(0001)-oriented rhombohedral La2Pd6P surface [No. 166], 22.6 Å film; r2SCAN; surface energy 1.04 J/m²
Mg3La3Pd2In [P-62m], (10-10) surface, 6.5 Å film; HSE06 (remark: doubtful: it includes the strain energy of another functional's geometry); surface energy 0.97 J/m²
(11-20)-oriented A-type holmia surface, 5.4 Å film; PBEsol (remark: not the ground state); surface energy 1.51 J/m²
(11-20)-oriented hexagonal BaGeAs surface [No. 187], 13.7 Å film; LDA; surface energy 0.44 J/m²